At the DFT-r2SCAN level, titanium substituting for scandium at the coincidence interface of Al3Sc(111) with N-terminated wurtzite-type AlN(000-1) (one solute atom per 1.16 nm², matched at 4:13 surface cells, rotated by 13.9°, AlN strained by 3.2% and 3.2%) (remark: not checked against measurements; an idealized interface, with no sites tried inside the AlN; the conductor would break within itself first; the fracture surfaces are metastable) shows a free-surface segregation energy from a substitutional site in bulk Al3Sc (negative if bound), solute on the Al3Sc fracture surface of -0.22 eV.
According to DD-PBE0 on HSE06 geometries, a pair made of a Hf dopant on a La site and a missing O atom in A-type lanthanum(III) oxide (charge 0, spin 1/2, on the O site with 4 La at a mean 2.39 Å, about Cs symmetry, nucleus: La with 6 O at 2.34 to 2.76 Å, 3.86 Å from the atom with the most spin) (remark: this charge is never the stable one) has a N↑ − N↓ in the atom's Voronoi cell of 0.106 electrons.
According to DFT-r2SCAN, a pair made of an Al dopant on a Hf site and a missing O atom in monoclinic hafnium dioxide (on the O site with 4 Hf neighbours at a mean 2.20 Å, net spin 1 μB at charge 0 and 0 μB at charge -1, in a metastable form at charge 0) (remark: this method missed its lab check) has an ε(0/1-) − E_v of 3.40 eV and an E_c − ε(0/1-) of 1.19 eV.
At the RPBE//r2SCAN+rVV10 level, the reaction O-H* + SiMe3(NHSiMe3) → O-SiMe3* + SiMe3(NH2) (first ligand exchange) on InGaZnO4 (amorphous, OH coverage 6.9 nm⁻²) (1.16 nm² cell) (remark: r2SCAN+rVV10 missed its lab check on barriers; one patch of a glass that a learned potential made) shows a ΔE‡ relative to the adsorbed reactants of 1.06 eV, a transition state energy E_TS referenced to the non-interacting reactants of 1.36 eV, a reverse barrier from the adsorbed products of 1.12 eV and an overall ΔE‡ including the desorption step (greatest rise from any state to any that follows it) of 1.36 eV.
According to HSE06-D3(BJ) on r2SCAN+rVV10 geometries, a bilayer of WSiGeN4 (N-Ge-N-W-N-Si-N from the bottom) on WSi2N4 in AbBcBbA AcCbCcA stacking (sites lettered from the bottom, anions in capitals, strained to a common lattice) (remark: not checked against measurements) has an electrostatic potential step Δφ across the slab (vacuum above minus below) of 557.9 mV.
At the PW6B95-D3(BJ)//ωB97X-D3(BJ) level, the gas-phase protolysis Ti(CH3)2Cp2 + CH3OH → Ti(CH3O)(CH3)2Cp + CpH (remark: the same calculation in ωB97M-V missed its lab check on activation energies; part of the path wasn't followed, so the barrier may be higher) shows an activation enthalpy ΔH‡ at 298 K for the singlet pathway from isolated reactants of 88.2 kJ/mol.
At the RPBE level, Pb diffusion in bulk fcc Rh (remark: the same calculation in r2SCAN missed its lab check) shows an energy of Pb in the substitutional position above its ground-state configuration there of 0.00 eV and an energy difference between the substitutional Pb–vacancy pair on Rh sites and the most stable state of Pb there of 1.20 eV.
According to PBE0-D3(BJ) on r2SCAN+rVV10 geometries, one Cl2 molecule in amorphous GeSe2 (at one cell's lowest site, centred 3.35 Å from the nearest atom of the undisturbed glass, closest contact Cl to Se 2.66 Å) (remark: not checked against measurements; a learned potential made the glass; for the intact gas, which may also react with the glass; the gas is partly an ion, which semilocal DFT favours) has a binding energy of the dissolved species in the host (free gas as zero, negative if bound) of -0.37 eV.